DFT results

* tantalum niobium carbide (Ta2Nb2C3) (space group R-3m, rhombohedral), (11-20) facet, film thickness 7.8 Å: HISS calculated band gap 0.0 eV
* intermetallic Y5RuAg4, (101) surface slab, about 10 Å thick, orientation given in the ordered crystal's axes, with zinc in place of the outermost silver: hybrid DFT (HSE06) calculated band gap 0.0 eV
* SnPt2STe4Se (space group Cm, monoclinic): rVV10 calculated band gap 0.0 eV
* Ba4SbI5 (space group C2/m, monoclinic): HSE12 calculated band gap 2.2 eV
* SrGeF6 (space group P312, trigonal): hybrid DFT (HSE06) (remark: doubtful: two programs disagree under PBEsol) calculated band gap 8.7 eV
* (110) intermetallic CoFe surface (space group Pm-3m, cubic), film thickness 7.9 Å: hybrid DFT (HSE06) calculated band gap 0.0 eV; vs measured: bulk CoFe (phase not stated): band gap 0 eV (metallic, no gap)
* MgSnN2, (100) film, about 9 Å thick ({10-10} on the underlying hexagonal axes), with Ge for the outermost Sn: DFT (PBEsol) calculated band gap 0.8 eV
* (11-20) intermetallic PdAg surface (space group P-6m2, hexagonal), film thickness 4.2 Å: hybrid DFT (HSE06) calculated band gap 0.0 eV